Relaxed structures from a DFT study of these cases:
- a 2-atom Zn cluster on Ta(110)
- a single Zn adatom on Ta(110)
- a 3-atom Zn cluster on Ta(110)
- a 4-atom Zn cluster on Ta(110)
- a 5-atom Zn cluster on Ta(110)
- a 6-atom Zn cluster on Ta(110)

They can include metastable forms and reference structures, such as a clean host or a free molecule. Learned potentials proposed many of the starting structures, and made any amorphous part.

A slab (Ta96Zn2), relaxed in PBEsol with the first 48 atoms held:
98
Lattice="11.3674 -8.038 0 7.5783 10.7173 0 0 0 25.4016" pbc="T T F"
Ta 7.579 -5.358 1.992
Ta 10.42 -5.358 1.992
Ta 3.789 -2.68 1.992
Ta 6.631 -2.68 1.992
Ta 9.473 -2.68 1.992
Ta 12.314 -2.68 1.992
Ta 0 0 1.992
Ta 2.842 0 1.992
Ta 5.684 0 1.992
Ta 8.526 0 1.992
Ta 11.367 0 1.992
Ta 14.209 0 1.992
Ta 1.895 2.68 1.992
Ta 4.737 2.68 1.992
Ta 7.579 2.68 1.992
Ta 10.42 2.68 1.992
Ta 13.262 2.68 1.992
Ta 16.104 2.68 1.992
Ta 3.789 5.358 1.992
Ta 6.631 5.358 1.992
Ta 9.473 5.358 1.992
Ta 12.314 5.358 1.992
Ta 5.684 8.038 1.992
Ta 8.526 8.038 1.992
Ta 9.473 -6.698 4.312
Ta 5.684 -4.019 4.312
Ta 8.526 -4.019 4.312
Ta 11.367 -4.019 4.312
Ta 1.895 -1.34 4.312
Ta 4.737 -1.34 4.312
Ta 7.579 -1.34 4.312
Ta 10.42 -1.34 4.312
Ta 13.262 -1.34 4.312
Ta 0.947 1.34 4.312
Ta 3.789 1.34 4.312
Ta 6.631 1.34 4.312
Ta 9.473 1.34 4.312
Ta 12.314 1.34 4.312
Ta 15.156 1.34 4.312
Ta 2.842 4.019 4.312
Ta 5.684 4.019 4.312
Ta 8.526 4.019 4.312
Ta 11.367 4.019 4.312
Ta 14.209 4.019 4.312
Ta 4.737 6.698 4.312
Ta 7.579 6.698 4.312
Ta 10.42 6.698 4.312
Ta 6.631 9.378 4.312
Ta 11.366 -8.032 6.618
Ta 7.578 -5.352 6.614
Ta 10.421 -5.349 6.619
Ta 6.63 -2.686 6.611
Ta 9.476 -2.674 6.64
Ta 12.312 -2.681 6.626
Ta 2.838 0.007 6.629
Ta 11.37 -0.007 6.628
Ta 14.21 -0.006 6.618
Ta 1.896 2.682 6.626
Ta 4.733 2.674 6.641
Ta 7.579 2.686 6.611
Ta 10.442 2.693 6.581
Ta 13.269 2.681 6.602
Ta 16.105 2.682 6.611
Ta 3.788 5.349 6.619
Ta 6.632 5.352 6.614
Ta 9.469 5.357 6.605
Ta 12.319 5.361 6.604
Ta 5.683 8.035 6.612
Ta 8.518 8.036 6.603
Ta 11.346 8.024 6.581
Ta 5.681 0.013 6.654
Ta 8.528 -0.013 6.654
Ta 12.302 -6.693 8.841
Ta 11.377 -4.018 8.848
Ta 14.199 -4.019 8.848
Ta 4.621 -1.398 8.809
Ta 13.273 -1.345 8.841
Ta 15.159 1.343 8.836
Ta 9.589 1.397 8.809
Ta 11.388 4.023 8.831
Ta 14.197 4.028 8.833
Ta 17.043 4.019 8.829
Ta 4.743 6.697 8.829
Ta 7.59 6.688 8.833
Ta 10.4 6.694 8.831
Ta 6.63 9.375 8.836
Ta 5.694 -4.023 8.85
Ta 8.541 -4.036 8.868
Ta 7.54 -1.446 8.905
Ta 10.396 -1.313 8.905
Ta 3.809 1.313 8.903
Ta 12.356 1.348 8.85
Ta 6.667 1.445 8.903
Ta 5.67 4.037 8.868
Ta 8.516 4.022 8.851
Ta 9.433 9.369 8.851
Zn 5.767 -0.143 10.814
Zn 8.436 0.151 10.814

A slab (Ta96Zn2), relaxed in RPBE with the first 48 atoms held:
98
Lattice="11.5673 -8.1793 0 7.7115 10.9058 0 0 0 25.8483" pbc="T T F"
Ta 7.712 -5.453 2.027
Ta 10.603 -5.452 2.027
Ta 3.856 -2.727 2.027
Ta 6.748 -2.727 2.027
Ta 9.64 -2.727 2.027
Ta 12.531 -2.727 2.027
Ta 0 0 2.027
Ta 2.892 0 2.027
Ta 5.784 0 2.027
Ta 8.676 0 2.027
Ta 11.567 0 2.027
Ta 14.459 0 2.027
Ta 1.928 2.727 2.027
Ta 4.82 2.727 2.027
Ta 7.712 2.727 2.027
Ta 10.603 2.727 2.027
Ta 13.495 2.727 2.027
Ta 16.387 2.727 2.027
Ta 3.856 5.452 2.027
Ta 6.748 5.452 2.027
Ta 9.64 5.452 2.027
Ta 12.531 5.452 2.027
Ta 5.784 8.179 2.027
Ta 8.676 8.179 2.027
Ta 9.64 -6.816 4.388
Ta 5.784 -4.09 4.388
Ta 8.676 -4.09 4.388
Ta 11.567 -4.09 4.388
Ta 1.928 -1.363 4.388
Ta 4.82 -1.363 4.388
Ta 7.712 -1.363 4.388
Ta 10.603 -1.363 4.388
Ta 13.495 -1.363 4.388
Ta 0.964 1.363 4.388
Ta 3.856 1.363 4.388
Ta 6.748 1.363 4.388
Ta 9.64 1.363 4.388
Ta 12.531 1.363 4.388
Ta 15.423 1.363 4.388
Ta 2.892 4.09 4.388
Ta 5.784 4.09 4.388
Ta 8.676 4.09 4.388
Ta 11.567 4.09 4.388
Ta 14.459 4.09 4.388
Ta 4.82 6.816 4.388
Ta 7.712 6.816 4.388
Ta 10.603 6.816 4.388
Ta 6.748 9.542 4.388
Ta 7.714 -5.453 6.743
Ta 10.603 -5.453 6.742
Ta 3.856 -2.722 6.748
Ta 9.64 -2.729 6.744
Ta 12.526 -2.726 6.739
Ta 0.001 0.001 6.736
Ta 2.892 0 6.738
Ta 5.78 -0.001 6.748
Ta 8.681 0.011 6.715
Ta 11.566 -0.001 6.731
Ta 14.456 0.003 6.73
Ta 1.928 2.726 6.736
Ta 4.821 2.724 6.736
Ta 7.714 2.727 6.73
Ta 10.605 2.726 6.73
Ta 13.496 2.729 6.731
Ta 16.385 2.731 6.739
Ta 12.523 5.445 6.716
Ta 3.854 5.452 6.736
Ta 6.749 5.453 6.731
Ta 9.641 5.451 6.73
Ta 5.784 8.181 6.736
Ta 8.678 8.179 6.736
Ta 6.745 -2.724 6.756
Ta 8.668 -4.085 9.02
Ta 11.575 -4.092 8.997
Ta 1.923 -1.361 8.988
Ta 4.828 -1.37 9.03
Ta 10.607 -1.37 9.006
Ta 13.486 -1.351 8.985
Ta 7.722 -1.312 8.999
Ta 0.964 1.363 8.987
Ta 3.853 1.367 8.987
Ta 6.748 1.376 9.001
Ta 9.636 1.355 8.985
Ta 12.528 1.366 8.984
Ta 15.409 1.368 8.985
Ta 2.893 4.09 8.981
Ta 5.791 4.09 8.985
Ta 8.683 4.085 8.984
Ta 11.574 4.095 8.987
Ta 14.466 4.09 9.006
Ta 17.356 4.082 8.997
Ta 4.82 6.815 8.985
Ta 7.714 6.809 8.985
Ta 10.593 6.811 9.001
Ta 13.452 6.791 9
Ta 6.747 9.541 8.981
Zn 7.028 -2.921 11.143
Zn 6.921 -3.097 13.781

A slab (Ta96Zn2), relaxed in PBEsol with the first 48 atoms held:
98
Lattice="11.3674 -8.038 0 7.5783 10.7173 0 0 0 25.4016" pbc="T T F"
Ta 7.579 -5.358 1.992
Ta 10.42 -5.358 1.992
Ta 3.789 -2.68 1.992
Ta 6.631 -2.68 1.992
Ta 9.473 -2.68 1.992
Ta 12.314 -2.68 1.992
Ta 0 0 1.992
Ta 2.842 0 1.992
Ta 5.684 0 1.992
Ta 8.526 0 1.992
Ta 11.367 0 1.992
Ta 14.209 0 1.992
Ta 1.895 2.68 1.992
Ta 4.737 2.68 1.992
Ta 7.579 2.68 1.992
Ta 10.42 2.68 1.992
Ta 13.262 2.68 1.992
Ta 16.104 2.68 1.992
Ta 3.789 5.358 1.992
Ta 6.631 5.358 1.992
Ta 9.473 5.358 1.992
Ta 12.314 5.358 1.992
Ta 5.684 8.038 1.992
Ta 8.526 8.038 1.992
Ta 9.473 -6.698 4.312
Ta 5.684 -4.019 4.312
Ta 8.526 -4.019 4.312
Ta 11.367 -4.019 4.312
Ta 1.895 -1.34 4.312
Ta 4.737 -1.34 4.312
Ta 7.579 -1.34 4.312
Ta 10.42 -1.34 4.312
Ta 13.262 -1.34 4.312
Ta 0.947 1.34 4.312
Ta 3.789 1.34 4.312
Ta 6.631 1.34 4.312
Ta 9.473 1.34 4.312
Ta 12.314 1.34 4.312
Ta 15.156 1.34 4.312
Ta 2.842 4.019 4.312
Ta 5.684 4.019 4.312
Ta 8.526 4.019 4.312
Ta 11.367 4.019 4.312
Ta 14.209 4.019 4.312
Ta 4.737 6.698 4.312
Ta 7.579 6.698 4.312
Ta 10.42 6.698 4.312
Ta 6.631 9.378 4.312
Ta 7.581 -5.361 6.625
Ta 10.421 -5.36 6.626
Ta 3.788 -2.675 6.629
Ta 6.629 -2.677 6.637
Ta 9.475 -2.682 6.624
Ta 12.309 -2.679 6.622
Ta 15.154 -2.68 6.618
Ta 0.001 0 6.618
Ta 2.841 0 6.621
Ta 5.679 0.001 6.629
Ta 8.531 0.013 6.596
Ta 11.366 -0.001 6.613
Ta 14.206 0.002 6.612
Ta 17.051 0.003 6.618
Ta 1.895 2.678 6.618
Ta 4.737 2.678 6.619
Ta 7.58 2.68 6.612
Ta 10.421 2.679 6.613
Ta 13.263 2.682 6.614
Ta 16.102 2.684 6.622
Ta 12.305 5.349 6.596
Ta 6.631 5.359 6.613
Ta 9.473 5.357 6.612
Ta 8.528 8.038 6.619
Ta 1.891 -1.337 8.843
Ta 7.593 -1.277 8.84
Ta 13.253 -1.327 8.838
Ta 0.949 1.339 8.84
Ta 3.785 1.342 8.843
Ta 9.471 1.333 8.84
Ta 12.312 1.342 8.837
Ta 15.142 1.345 8.838
Ta 2.843 4.02 8.835
Ta 5.691 4.021 8.838
Ta 8.533 4.014 8.836
Ta 11.373 4.022 8.84
Ta 4.736 6.698 8.839
Ta 7.58 6.691 8.838
Ta 13.21 6.665 8.842
Ta 6.631 9.375 8.835
Ta 8.518 -4.015 8.867
Ta 11.378 -4.024 8.854
Ta 4.748 -1.347 8.879
Ta 10.423 -1.348 8.862
Ta 6.629 1.356 8.855
Ta 14.218 4.019 8.864
Ta 17.06 4.008 8.854
Ta 10.406 6.694 8.856
Zn 6.897 -2.87 10.877
Zn 6.785 -2.308 13.269

A slab (Ta96Zn3), relaxed in r2SCAN+rVV10 with the first 48 atoms held:
99
Lattice="11.4114 -8.0691 0 7.6076 10.7588 0 0 0 25.5" pbc="T T F"
Ta 7.608 -5.379 2
Ta 10.46 -5.379 2
Ta 3.804 -2.69 2
Ta 6.657 -2.69 2
Ta 9.51 -2.69 2
Ta 12.362 -2.69 2
Ta 0 0 2
Ta 2.853 0 2
Ta 5.706 0 2
Ta 8.559 0 2
Ta 11.411 0 2
Ta 14.264 0 2
Ta 1.902 2.69 2
Ta 4.755 2.69 2
Ta 7.608 2.69 2
Ta 10.46 2.69 2
Ta 13.313 2.69 2
Ta 16.166 2.69 2
Ta 3.804 5.379 2
Ta 6.657 5.379 2
Ta 9.51 5.379 2
Ta 12.362 5.379 2
Ta 5.706 8.069 2
Ta 8.559 8.069 2
Ta 9.51 -6.724 4.329
Ta 5.706 -4.035 4.329
Ta 8.559 -4.035 4.329
Ta 11.411 -4.035 4.329
Ta 1.902 -1.345 4.329
Ta 4.755 -1.345 4.329
Ta 7.608 -1.345 4.329
Ta 10.46 -1.345 4.329
Ta 13.313 -1.345 4.329
Ta 0.951 1.345 4.329
Ta 3.804 1.345 4.329
Ta 6.657 1.345 4.329
Ta 9.51 1.345 4.329
Ta 12.362 1.345 4.329
Ta 15.215 1.345 4.329
Ta 2.853 4.035 4.329
Ta 5.706 4.035 4.329
Ta 8.559 4.035 4.329
Ta 11.411 4.035 4.329
Ta 14.264 4.035 4.329
Ta 4.755 6.724 4.329
Ta 7.608 6.724 4.329
Ta 10.46 6.724 4.329
Ta 6.657 9.414 4.329
Ta 11.406 -8.061 6.638
Ta 7.605 -5.372 6.636
Ta 10.456 -5.366 6.642
Ta 6.64 -2.703 6.624
Ta 10.477 2.702 6.626
Ta 13.339 2.705 6.604
Ta 16.172 2.696 6.632
Ta 6.662 5.366 6.641
Ta 9.512 5.372 6.636
Ta 12.361 5.379 6.628
Ta 5.711 8.062 6.637
Ta 8.553 8.063 6.631
Ta 11.386 8.055 6.604
Ta 13.312 -5.368 6.652
Ta 9.503 -2.692 6.653
Ta 12.367 -2.688 6.669
Ta 2.841 0.014 6.656
Ta 5.7 0.011 6.673
Ta 8.559 0.001 6.686
Ta 11.416 -0.011 6.673
Ta 14.276 -0.014 6.657
Ta 4.751 2.687 6.669
Ta 7.615 2.691 6.654
Ta 3.807 5.367 6.652
Ta 9.486 -6.706 8.87
Ta 12.333 -6.716 8.873
Ta 8.568 -4.038 8.905
Ta 11.422 -4.045 8.907
Ta 4.623 -1.383 8.855
Ta 7.499 -1.441 8.912
Ta 13.307 -1.332 8.934
Ta 3.812 1.332 8.935
Ta 15.265 1.347 8.894
Ta 9.615 1.44 8.919
Ta 12.494 1.385 8.852
Ta 2.856 4.035 8.894
Ta 5.698 4.041 8.905
Ta 8.55 4.039 8.904
Ta 11.432 4.043 8.897
Ta 14.261 4.042 8.874
Ta 4.785 6.715 8.871
Ta 7.632 6.708 8.869
Ta 10.463 6.72 8.874
Ta 13.292 6.717 8.896
Ta 6.656 9.413 8.877
Ta 9.46 9.413 8.89
Ta 10.436 -1.402 8.954
Ta 6.683 1.396 8.955
Zn 5.929 -0.283 10.889
Zn 8.589 -0.041 10.87
Zn 11.234 0.248 10.885

A slab (Ta96Zn3), relaxed in r2SCAN+rVV10 with the first 48 atoms held:
99
Lattice="11.4114 -8.0691 0 7.6076 10.7588 0 0 0 25.5" pbc="T T F"
Ta 7.608 -5.379 2
Ta 10.46 -5.379 2
Ta 3.804 -2.69 2
Ta 6.657 -2.69 2
Ta 9.51 -2.69 2
Ta 12.362 -2.69 2
Ta 0 0 2
Ta 2.853 0 2
Ta 5.706 0 2
Ta 8.559 0 2
Ta 11.411 0 2
Ta 14.264 0 2
Ta 1.902 2.69 2
Ta 4.755 2.69 2
Ta 7.608 2.69 2
Ta 10.46 2.69 2
Ta 13.313 2.69 2
Ta 16.166 2.69 2
Ta 3.804 5.379 2
Ta 6.657 5.379 2
Ta 9.51 5.379 2
Ta 12.362 5.379 2
Ta 5.706 8.069 2
Ta 8.559 8.069 2
Ta 9.51 -6.724 4.329
Ta 5.706 -4.035 4.329
Ta 8.559 -4.035 4.329
Ta 11.411 -4.035 4.329
Ta 1.902 -1.345 4.329
Ta 4.755 -1.345 4.329
Ta 7.608 -1.345 4.329
Ta 10.46 -1.345 4.329
Ta 13.313 -1.345 4.329
Ta 0.951 1.345 4.329
Ta 3.804 1.345 4.329
Ta 6.657 1.345 4.329
Ta 9.51 1.345 4.329
Ta 12.362 1.345 4.329
Ta 15.215 1.345 4.329
Ta 2.853 4.035 4.329
Ta 5.706 4.035 4.329
Ta 8.559 4.035 4.329
Ta 11.411 4.035 4.329
Ta 14.264 4.035 4.329
Ta 4.755 6.724 4.329
Ta 7.608 6.724 4.329
Ta 10.46 6.724 4.329
Ta 6.657 9.414 4.329
Ta 9.522 -2.687 6.631
Ta 12.363 -2.697 6.638
Ta 5.705 0.013 6.631
Ta 8.576 0.025 6.6
Ta 11.419 -0.001 6.622
Ta 14.266 -0.007 6.627
Ta 1.893 2.676 6.644
Ta 4.749 2.688 6.638
Ta 7.604 2.697 6.622
Ta 10.468 2.7 6.627
Ta 13.308 2.671 6.61
Ta 3.802 5.377 6.629
Ta 6.65 5.378 6.627
Ta 9.495 5.368 6.61
Ta 12.359 5.375 6.645
Ta 5.708 8.073 6.642
Ta 7.615 -5.379 6.683
Ta 10.456 -5.387 6.669
Ta 3.802 -2.683 6.683
Ta 6.648 -2.702 6.693
Ta 0.001 0.002 6.658
Ta 2.848 -0.007 6.668
Ta 16.175 2.694 6.659
Ta 8.56 8.079 6.659
Ta 7.695 -1.221 8.825
Ta 9.489 -6.704 8.949
Ta 11.44 -4.045 8.902
Ta 8.624 -3.946 8.929
Ta 1.929 -1.358 8.95
Ta 4.817 -1.254 8.929
Ta 10.492 -1.34 8.883
Ta 13.305 -1.343 8.869
Ta 0.94 1.328 8.893
Ta 12.359 1.338 8.866
Ta 15.22 1.291 8.884
Ta 3.785 1.368 8.902
Ta 6.651 1.376 8.883
Ta 9.528 1.371 8.865
Ta 14.268 3.899 8.86
Ta 2.856 4.038 8.861
Ta 5.711 4.027 8.869
Ta 8.554 4.028 8.866
Ta 11.414 4.037 8.91
Ta 4.75 6.717 8.875
Ta 7.555 6.711 8.884
Ta 10.332 6.682 8.86
Ta 6.656 9.411 8.888
Ta 13.215 6.585 9.01
Zn 6.692 -2.641 10.811
Zn 15.041 5.457 10.863
Zn 11.543 7.93 10.863

A slab (Ta96Zn3), relaxed in r2SCAN+rVV10 with the first 48 atoms held:
99
Lattice="11.4114 -8.0691 0 7.6076 10.7588 0 0 0 25.5" pbc="T T F"
Ta 7.608 -5.379 2
Ta 10.46 -5.379 2
Ta 3.804 -2.69 2
Ta 6.657 -2.69 2
Ta 9.51 -2.69 2
Ta 12.362 -2.69 2
Ta 0 0 2
Ta 2.853 0 2
Ta 5.706 0 2
Ta 8.559 0 2
Ta 11.411 0 2
Ta 14.264 0 2
Ta 1.902 2.69 2
Ta 4.755 2.69 2
Ta 7.608 2.69 2
Ta 10.46 2.69 2
Ta 13.313 2.69 2
Ta 16.166 2.69 2
Ta 3.804 5.379 2
Ta 6.657 5.379 2
Ta 9.51 5.379 2
Ta 12.362 5.379 2
Ta 5.706 8.069 2
Ta 8.559 8.069 2
Ta 9.51 -6.724 4.329
Ta 5.706 -4.035 4.329
Ta 8.559 -4.035 4.329
Ta 11.411 -4.035 4.329
Ta 1.902 -1.345 4.329
Ta 4.755 -1.345 4.329
Ta 7.608 -1.345 4.329
Ta 10.46 -1.345 4.329
Ta 13.313 -1.345 4.329
Ta 0.951 1.345 4.329
Ta 3.804 1.345 4.329
Ta 6.657 1.345 4.329
Ta 9.51 1.345 4.329
Ta 12.362 1.345 4.329
Ta 15.215 1.345 4.329
Ta 2.853 4.035 4.329
Ta 5.706 4.035 4.329
Ta 8.559 4.035 4.329
Ta 11.411 4.035 4.329
Ta 14.264 4.035 4.329
Ta 4.755 6.724 4.329
Ta 7.608 6.724 4.329
Ta 10.46 6.724 4.329
Ta 6.657 9.414 4.329
Ta 7.61 -5.355 6.606
Ta 10.462 -5.383 6.629
Ta 6.647 -2.681 6.623
Ta 9.487 -2.7 6.608
Ta 12.361 -2.711 6.627
Ta 0.003 0.001 6.634
Ta 2.851 0.002 6.633
Ta 5.705 0.007 6.639
Ta 8.554 0.005 6.643
Ta 1.902 2.688 6.634
Ta 4.761 2.696 6.646
Ta 16.187 2.699 6.625
Ta 12.357 5.383 6.644
Ta 8.555 8.061 6.647
Ta 11.405 8.068 6.64
Ta 11.4 0.003 6.667
Ta 14.276 -0.008 6.693
Ta 7.615 2.696 6.651
Ta 10.46 2.692 6.68
Ta 13.307 2.701 6.666
Ta 3.807 5.378 6.663
Ta 6.656 5.38 6.655
Ta 9.507 5.37 6.651
Ta 5.709 8.065 6.663
Ta 9.53 -6.726 8.893
Ta 12.344 -6.709 8.875
Ta 11.415 -4.057 8.891
Ta 5.699 -3.995 8.89
Ta 8.531 -4.018 8.872
Ta 13.264 -1.518 8.911
Ta 7.572 -1.35 8.889
Ta 10.35 -1.399 8.858
Ta 1.907 -1.333 8.869
Ta 4.754 -1.343 8.878
Ta 16.12 -1.315 8.939
Ta 3.796 1.336 8.87
Ta 9.515 1.31 8.94
Ta 6.642 1.354 8.874
Ta 12.293 1.405 8.941
Ta 15.373 1.45 8.913
Ta 2.87 3.98 8.905
Ta 5.726 4.03 8.889
Ta 8.546 4.042 8.896
Ta 11.441 4.045 8.946
Ta 14.273 4.159 8.857
Ta 7.621 6.704 8.888
Ta 10.451 6.733 8.874
Ta 6.718 9.415 8.904
Zn 14.271 -0.011 10.812
Zn 11.602 -0.229 10.889
Zn 13.633 2.571 10.896

A slab (Ta96Zn3), relaxed in r2SCAN+rVV10 with the first 48 atoms held:
99
Lattice="11.4114 -8.0691 0 7.6076 10.7588 0 0 0 25.5" pbc="T T F"
Ta 7.608 -5.379 2
Ta 10.46 -5.379 2
Ta 3.804 -2.69 2
Ta 6.657 -2.69 2
Ta 9.51 -2.69 2
Ta 12.362 -2.69 2
Ta 0 0 2
Ta 2.853 0 2
Ta 5.706 0 2
Ta 8.559 0 2
Ta 11.411 0 2
Ta 14.264 0 2
Ta 1.902 2.69 2
Ta 4.755 2.69 2
Ta 7.608 2.69 2
Ta 10.46 2.69 2
Ta 13.313 2.69 2
Ta 16.166 2.69 2
Ta 3.804 5.379 2
Ta 6.657 5.379 2
Ta 9.51 5.379 2
Ta 12.362 5.379 2
Ta 5.706 8.069 2
Ta 8.559 8.069 2
Ta 9.51 -6.724 4.329
Ta 5.706 -4.035 4.329
Ta 8.559 -4.035 4.329
Ta 11.411 -4.035 4.329
Ta 1.902 -1.345 4.329
Ta 4.755 -1.345 4.329
Ta 7.608 -1.345 4.329
Ta 10.46 -1.345 4.329
Ta 13.313 -1.345 4.329
Ta 0.951 1.345 4.329
Ta 3.804 1.345 4.329
Ta 6.657 1.345 4.329
Ta 9.51 1.345 4.329
Ta 12.362 1.345 4.329
Ta 15.215 1.345 4.329
Ta 2.853 4.035 4.329
Ta 5.706 4.035 4.329
Ta 8.559 4.035 4.329
Ta 11.411 4.035 4.329
Ta 14.264 4.035 4.329
Ta 4.755 6.724 4.329
Ta 7.608 6.724 4.329
Ta 10.46 6.724 4.329
Ta 6.657 9.414 4.329
Ta 7.629 -5.369 6.61
Ta 10.47 -5.386 6.623
Ta 3.804 -2.686 6.634
Ta 6.654 -2.688 6.628
Ta 9.507 -2.714 6.61
Ta 12.368 -2.693 6.645
Ta 2.854 -0.001 6.633
Ta 5.703 -0.001 6.634
Ta 8.537 -0.01 6.627
Ta 1.908 2.691 6.639
Ta 4.758 2.698 6.645
Ta 16.171 2.685 6.645
Ta 12.365 5.403 6.627
Ta 8.552 8.063 6.645
Ta 7.609 10.753 6.639
Ta 15.219 -2.682 6.65
Ta 11.417 -0.01 6.666
Ta 14.267 -0.002 6.681
Ta 17.111 -0.006 6.65
Ta 7.604 2.693 6.663
Ta 10.448 2.698 6.692
Ta 13.325 2.688 6.666
Ta 6.657 5.379 6.654
Ta 9.505 5.382 6.663
Ta 9.543 -6.713 8.889
Ta 8.582 -4.052 8.874
Ta 11.412 -4.07 8.889
Ta 5.702 -4.013 8.892
Ta 10.455 -1.46 8.858
Ta 4.775 -1.359 8.875
Ta 13.286 -1.359 8.94
Ta 1.91 -1.337 8.871
Ta 7.586 -1.349 8.892
Ta 9.356 1.244 8.91
Ta 0.952 1.344 8.877
Ta 3.799 1.335 8.871
Ta 6.596 1.343 8.905
Ta 12.44 1.291 8.935
Ta 15.22 1.375 8.941
Ta 2.863 4.022 8.875
Ta 8.598 4.006 8.94
Ta 5.693 4.054 8.887
Ta 14.371 4.078 8.858
Ta 11.455 4.214 8.91
Ta 4.765 6.718 8.894
Ta 7.585 6.73 8.887
Ta 10.442 6.782 8.906
Ta 6.672 9.408 8.875
Zn 10.441 2.704 10.811
Zn 11.117 0.125 10.893
Zn 13.097 2.927 10.894

A slab (Ta96Zn3), relaxed in r2SCAN+rVV10 with the first 48 atoms held:
99
Lattice="11.4114 -8.0691 0 7.6076 10.7588 0 0 0 25.5" pbc="T T F"
Ta 7.608 -5.379 2
Ta 10.46 -5.379 2
Ta 3.804 -2.69 2
Ta 6.657 -2.69 2
Ta 9.51 -2.69 2
Ta 12.362 -2.69 2
Ta 0 0 2
Ta 2.853 0 2
Ta 5.706 0 2
Ta 8.559 0 2
Ta 11.411 0 2
Ta 14.264 0 2
Ta 1.902 2.69 2
Ta 4.755 2.69 2
Ta 7.608 2.69 2
Ta 10.46 2.69 2
Ta 13.313 2.69 2
Ta 16.166 2.69 2
Ta 3.804 5.379 2
Ta 6.657 5.379 2
Ta 9.51 5.379 2
Ta 12.362 5.379 2
Ta 5.706 8.069 2
Ta 8.559 8.069 2
Ta 9.51 -6.724 4.329
Ta 5.706 -4.035 4.329
Ta 8.559 -4.035 4.329
Ta 11.411 -4.035 4.329
Ta 1.902 -1.345 4.329
Ta 4.755 -1.345 4.329
Ta 7.608 -1.345 4.329
Ta 10.46 -1.345 4.329
Ta 13.313 -1.345 4.329
Ta 0.951 1.345 4.329
Ta 3.804 1.345 4.329
Ta 6.657 1.345 4.329
Ta 9.51 1.345 4.329
Ta 12.362 1.345 4.329
Ta 15.215 1.345 4.329
Ta 2.853 4.035 4.329
Ta 5.706 4.035 4.329
Ta 8.559 4.035 4.329
Ta 11.411 4.035 4.329
Ta 14.264 4.035 4.329
Ta 4.755 6.724 4.329
Ta 7.608 6.724 4.329
Ta 10.46 6.724 4.329
Ta 6.657 9.414 4.329
Ta 11.407 -8.065 6.643
Ta 7.605 -5.367 6.636
Ta 10.458 -5.37 6.641
Ta 13.31 -5.376 6.648
Ta 6.657 -2.692 6.647
Ta 2.844 0.002 6.649
Ta 8.549 -0.035 6.641
Ta 14.27 -0.004 6.65
Ta 10.498 2.709 6.622
Ta 13.33 2.692 6.638
Ta 16.167 2.697 6.638
Ta 3.802 5.373 6.649
Ta 6.655 5.378 6.644
Ta 9.499 5.379 6.647
Ta 12.376 5.389 6.624
Ta 5.705 8.07 6.634
Ta 8.553 8.063 6.635
Ta 11.387 8.051 6.609
Ta 9.513 -2.688 6.657
Ta 12.361 -2.69 6.651
Ta 5.693 0.015 6.678
Ta 11.422 -0.007 6.67
Ta 4.75 2.688 6.67
Ta 7.608 2.704 6.653
Ta 4.636 -1.413 8.843
Ta 9.656 1.308 8.792
Ta 9.499 -6.718 8.87
Ta 12.337 -6.717 8.878
Ta 5.715 -4.036 8.903
Ta 8.558 -4.036 8.904
Ta 11.408 -4.034 8.889
Ta 14.237 -4.037 8.881
Ta 7.592 -1.415 8.946
Ta 13.338 -1.361 8.883
Ta 16.174 -1.331 8.87
Ta 3.811 1.302 8.937
Ta 12.435 1.372 8.936
Ta 15.239 1.352 8.883
Ta 6.636 1.487 8.944
Ta 5.668 4.077 8.918
Ta 8.521 4.057 8.919
Ta 11.472 4.055 8.891
Ta 14.261 4.059 8.888
Ta 7.605 6.734 8.889
Ta 10.43 6.718 8.893
Ta 6.659 9.417 8.877
Ta 9.477 9.399 8.894
Ta 10.456 -1.359 8.956
Zn 5.8 -0.155 10.841
Zn 8.444 0.326 10.863
Zn 10.178 2.698 10.896
